According to revPBE, BaCaTiSnO6 (I-4) has a mean electron mass of 0.63 m_e.

According to r2SCAN+rVV10, Ge<sub>2</sub>Ga<sub>2</sub>O<sub>5</sub> (P-3m1, No. 164) has a mean electron mass of 0.89 m_e.

According to DFT (PBE), Al12As9SbP2 (Pm) (+1.2% biaxial strain in the (010) plane) (remark: doubtful) has a mean electron mass of 0.33 m_e.

According to DFT (PBE), SnPtS<sub>4</sub> (P2/m, No. 10) has a mean electron mass of 0.53 m_e.

At the PW91 level, LiAgH<sub>2</sub> (R-3m, No. 166) shows a mean electron mass of 0.15 m_e.

At the DFT (PBE) level, a sheet of InGaSSe (-1% uniaxial strain along a shortest lattice vector) shows a mean electron mass of 0.20 m_e.

According to DFT (PBEsol), Sc<sub>3</sub>YAl<sub>2</sub>N<sub>6</sub> (Pmm2, No. 25) (remark: doubtful) has a mean electron mass of 0.28 m_e.

At the DFT (PBEsol) level, BaSrF<sub>2</sub>Br<sub>2</sub> (R-3m, No. 166) shows a mean electron mass of 0.88 m_e.